Calculated properties

the BaZn₂Al₅ (010) surface [No. 71] (11.0 Å thick film) was studied in r²SCAN, where its E_vac − EF equals 4.00 eV.